First-principles data

Zr4InGeN2 (space group P-6m2), neutral interstitial N, 32 atoms per supercell; HISS; electronic DOS in a window of about ±0.4 eV centered on the Fermi energy 0.330 states/eV per atom
LaY3Te4 (space group Cmmm); v2-sregTM; electronic DOS in a window of about ±0.4 eV centered on the Fermi energy 0.622 states/eV per atom
CoPt4Ni2Cu (space group P4mm), Pd substituting for Ni (site 2 of 2), 12.5% Pd; r²SCAN; electronic DOS in a window of about ±0.4 eV centered on the Fermi energy 0.916 states/eV per atom; spin polarization near E_F -49.94 %; cell spin magnetic moment 19.93 μB; highest spin moment of any atom 2.179 μB
Co5NiS8 (space group I-4m2); LDA; electronic DOS in a window of about ±0.4 eV centered on the Fermi energy 0.630 states/eV per atom
Zr3Ni4Si4 (space group Immm), neutral Si interstitial, 33-atom cell; HSE; electronic DOS in a window of about ±0.4 eV centered on the Fermi energy 0.291 states/eV per atom
HfRhCuZn (space group F-43m), Ti dopant on a Hf site, 1/8 substitution; r2SCAN+D3(BJ)+SOC; electronic DOS in a window of about ±0.4 eV centered on the Fermi energy 0.598 states/eV per atom
Pt4Cu2Al9 (space group P-1), neutral Al-on-Cu antisite, 30-atom cell; r²SCAN; electronic DOS in a window of about ±0.4 eV centered on the Fermi energy 0.210 states/eV per atom
PdAl (space group P213); OFR2; electronic DOS in a window of about ±0.4 eV centered on the Fermi energy 0.272 states/eV per atom
Mn3Co2IrSi6 (space group C2/m); r²SCAN; electronic DOS in a window of about ±0.4 eV centered on the Fermi energy 0.293 states/eV per atom; G_Hill 102.0 GPa; polycrystalline Young's modulus (Hill) 270.1 GPa; ΔH_mix relative to MnCoSi2 (P4/mmm) and MnIrSi2 (P4/mmm) 14.97 meV per atom; Hill-averaged Poisson ratio 0.324; longitudinal sound velocity v_l (polycrystalline) 6.919 km/s
Cr2Ni13 (space group P-1), neutral Ni vacancy (site 7 of 7), 30-atom cell; r²SCAN; electronic DOS in a window of about ±0.4 eV centered on the Fermi energy 1.218 states/eV per atom; spin polarization near E_F -18.22 %; cell spin magnetic moment 23.35 μB; highest spin moment of any atom 2.498 μB
Y2Rh5As2 (space group P4/mmm), Ag substituting for Rh (14-fold site), 1 in 20; LAK; electronic DOS in a window of about ±0.4 eV centered on the Fermi energy 0.437 states/eV per atom
TiTaCr4 (space group F-43m); LDA; electronic DOS in a window of about ±0.4 eV centered on the Fermi energy 0.801 states/eV per atom
Ir2Rh2Zn2AlIn (space group P-42m); GGA-PBEsol (remark: doubtful); electronic DOS in a window of about ±0.4 eV centered on the Fermi energy 0.340 states/eV per atom
TaNbCN (space group P6_3mc), neutral missing N atom, 32 atoms per supercell; TM; electronic DOS in a window of about ±0.4 eV centered on the Fermi energy 0.313 states/eV per atom
Pd5Ag3 (space group Cmmm); GGA-PBEsol; electronic DOS in a window of about ±0.4 eV centered on the Fermi energy 0.882 states/eV per atom; G_Hill 51.70 GPa; polycrystalline Young's modulus (Hill) 140.7 GPa; Hill-averaged Poisson ratio 0.361; longitudinal sound velocity v_l (polycrystalline) 4.515 km/s; polycrystalline transverse sound velocity 2.107 km/s
V4W5 (space group I4/mmm), neutral vanadium on the W site (14-fold site), 27 atoms per supercell; HSE; electronic DOS in a window of about ±0.4 eV centered on the Fermi energy 0.749 states/eV per atom
Fe5Sn7 (space group I4mm), Cd dopant on a Sn site (site 1 of 3), 1/21 substitution; r²SCAN; electronic DOS in a window of about ±0.4 eV centered on the Fermi energy 0.502 states/eV per atom; spin polarization near E_F -16.92 %; cell spin magnetic moment 36.67 μB; highest spin moment of any atom 2.741 μB
famatinite (Cu3SbS4), Sn dopant on a Cu site (site 2 of 2), 1/12 substitution; r²SCAN; electronic DOS in a window of about ±0.4 eV centered on the Fermi energy 0.381 states/eV per atom
YAgIn5 (space group P4/mmm); LDA; electronic DOS in a window of about ±0.4 eV centered on the Fermi energy 0.438 states/eV per atom
Hf3Ti3CoSb2 (space group P-62m); optB88-vdW; electronic DOS in a window of about ±0.4 eV centered on the Fermi energy 0.909 states/eV per atom
Fe5CoGe6 (space group P2/m), neutral missing Fe atom (site 2 of 4), 24 atoms per supercell; HISS; electronic DOS in a window of about ±0.4 eV centered on the Fermi energy 0.276 states/eV per atom; spin polarization near E_F 1.88 %; cell spin magnetic moment 26.04 μB; highest spin moment of any atom 2.897 μB
Mn4Ir7Ge6 (space group Im-3m), Fe dopant on a Mn site, 1/8 substitution; HSE (remark: not the ground state); electronic DOS in a window of about ±0.4 eV centered on the Fermi energy 0.252 states/eV per atom; spin polarization near E_F 35.86 %; cell spin magnetic moment 38.9 μB; highest spin moment of any atom 4.470 μB
BaRh6Ge4 (space group P-6m2), neutral missing Rh atom (12-fold site), 33 atoms per supercell; SOGGA; electronic DOS in a window of about ±0.4 eV centered on the Fermi energy 0.424 states/eV per atom
FeAl5 (space group I4/mcm), neutral Al on the Fe site, 24 atoms per supercell; GGA-PBEsol; electronic DOS in a window of about ±0.4 eV centered on the Fermi energy 0.435 states/eV per atom